r2SCAN predicts that Cu4Hf3Ge2 [P-62m] has a formation energy of -0.47 eV per atom.
r²SCAN+SOC gives GaCuRhTa [F-43m] (remark: doubtful: it includes the strain energy of another functional's geometry) a formation energy of -0.35 eV per atom.
r²SCAN+rVV10+SOC gives Ir2W3NbTa4 [Amm2] (remark: doubtful: it includes the strain energy of another functional's geometry) a formation energy of -0.28 eV per atom.
LDA predicts that ordered Sn2CdTe1.5S1.5 [Amm2] has a formation energy of -0.40 eV per atom.
HSE06 predicts that BiAgMg [F-43m] (remark: doubtful: it includes the strain energy of another functional's geometry) has a formation energy of -0.17 eV per atom.
PBEsol predicts that Co7Ge3Si [P3m1] has a formation energy of -0.23 eV per atom.
PBEsol gives Al5Co6Ge [Cmmm] a formation energy of -0.55 eV per atom.
PBEsol gives NiPd2Sc [P4/mmm] a formation energy of -0.69 eV per atom.
PET-OMat-S+D3(BJ) (machine-learned potential) predicts that ordered Sn0.5Ge0.5Se2 [P1] has a formation energy of -0.23 eV per atom.
vdW-DF2 predicts that PbSnSSe [Cm] (remark: doubtful: it includes the strain energy of another functional's geometry) has a formation energy of -0.56 eV per atom.
r²SCAN+D3(BJ) predicts that ThCaI6 [C2/m] has a formation energy of -1.83 eV per atom.
MACE-MPA-0 (machine-learned potential) gives WAu3 [Fm-3m] a formation energy of 0.54 eV per atom.